Simulation summary

r2SCAN+rVV10 run on Ag₂BeO₄ [No. 129] finished: density = 5.83 g/cm³, energy above competing phases = 103 meV/atom, cohesive energy = 3.97 eV/atom
r2SCAN+rVV10 run on Mo2SiS6 [Cmm2] finished: density = 3.43 g/cm³, energy above competing phases = 72 meV/atom, cohesive energy = 4.76 eV/atom
r2SCAN+rVV10 run on P₁₅S₂ [No. 14] finished: calculated band gap = 0.9 eV
r²SCAN run on Y4Ga2O9 [P21/c] finished: net moment = 0.0 μB/atom